DFT results

compound & symmetry & case & theory & remark & formation energy [eV] \\
\hline
ScCoPdAl intermetallic & F-43m & neutral vacancy on the Co sublattice, 32-atom cell, from the pure elements & MS-B86bl & doubtful: it includes the strain energy of another functional's geometry & 0.78 \\
SrMg$_9$Y$_2$ intermetallic & R-3m & neutral vacancy on the Y sublattice, 48-atom cell, from the pure elements & HSE06 & doubtful: it includes the strain energy of another functional's geometry & 2.09 \\
rubidium strontium calcium arsenide Rb$_2$SrCaAs$_2$ & P-4m2 & neutral vacancy on the Ca sublattice, 24-atom cell, from the pure elements & SevenNet-0+D3(BJ) (machine-learned potential) & - & 2.35 \\
PdNi$_2$Sn$_4$ intermetallic & R-3m & neutral vacancy on the Sn sublattice (10-fold site), 28-atom cell, from the pure elements & r²SCAN & - & 1.41 \\
W$_5$MoIr$_5$Cu intermetallic & Pm & neutral Ir-on-W antisite (site 3 of 5), 24-atom cell, from the pure elements & r²SCAN & - & -0.17 \\
rubidium sodium mercury fluoride RbNaHgF$_6$ & P312 & neutral interstitial Rb, 27-atom cell, from the pure elements & r²SCAN+D4 & - & -5.77 \\
Rh$_2$Au$_3$Zn$_4$ intermetallic & P-3m1 & neutral Rh-on-Au antisite (next to 6 Rh and 8 Zn), 36-atom cell, from the pure elements & r²SCAN+SOC & doubtful: it includes the strain energy of another functional's geometry & -0.49 \\
La$_2$YPt$_2$ intermetallic & P4/mbm & neutral vacancy on the Pt sublattice, 30-atom cell, from the pure elements & vdW-DF-cx & doubtful: it includes the strain energy of another functional's geometry & 2.87 \\
cesium silver fluoride Cs$_2$AgF$_5$ & P4/mmm & neutral vacancy on the Ag sublattice, 32-atom cell, from the pure elements & r²SCAN+D4 & - & 5.41 \\
Hg$_3$ZnSe$_2$Te$_2$ & R3m & neutral vacancy on the Zn sublattice, 32-atom cell, from the pure elements & HSE06 & doubtful: it includes the strain energy of another functional's geometry & 2.51 \\
barium scandium niobium oxide Ba$_3$ScNb$_2$O$_9$ & P-3m1 & neutral Sc-on-Nb antisite, 45-atom cell, from the pure elements & PET-OMat-S (machine-learned potential) & - & -3.09 \\
titanium molybdenum telluride TiMo$_3$Te$_8$ & Pmm2 & neutral Mo-on-Te antisite (site 4 of 4), 24-atom cell, from the pure elements & MS-B86bl & doubtful: it includes the strain energy of another functional's geometry & 4.18 \\
tungsten molybdenum vanadium telluride WMo$_2$VTe$_8$ & P3m1 & neutral vacancy on the Te sublattice (site 6 of 8), 36-atom cell, from the pure elements & r²SCAN+rVV10 & - & 0.42 \\
CaY3Pt8 & P3m1 & neutral Y-on-Pt antisite (site 4 of 4), 36-atom cell, from the pure elements & r²SCAN+rVV10+SOC & doubtful: it includes the strain energy of another functional's geometry & 0.95 \\
Ti3HfCN3 & Amm2 & neutral C interstitial, 32-atom cell, from the pure elements & MS0 & doubtful: it includes the strain energy of another functional's geometry & 5.42 \\
Al$_3$PSb$_2$ & Pm & neutral vacancy on the Sb sublattice (site 2 of 4), 48-atom cell, from the pure elements & r²SCAN & - & 3.69 \\